We ran AMSET without the carriers' screening of phonons (r2SCAN's bands fitted to HSE06's, with spin-orbit coupling) on Te4S (space group P3221) (temperature: 300, bands: hse06, carriers: holes, doping: 19) and found that its μ<sub>h</sub> (AMSET, 300 K) is 108 cm²/(V s), its hole mobility μ<sub>h</sub> at 300 K along the second-highest-mobility axis (AMSET) is 109 cm²/(V s), its relative contribution of polar optical phonons to hole scattering in the pure crystal at 300 K is 78 %, its 1/τ<sub>POP</sub> (holes, pure crystal, 300 K) is 25.9 per ps, its μ<sub>h</sub> (p = 10¹⁹ cm⁻³, 300 K, AMSET) is 81 cm²/(V s) and its hole conductivity σ<sub>p</sub> from AMSET (10¹⁹ holes/cm³, 300 K) is 130 S/cm.

We ran r²SCAN on Zn<sub>2</sub>SiS<sub>2</sub> (space group #156) and found that its magnetic moment per atom is 0.00 μB per atom.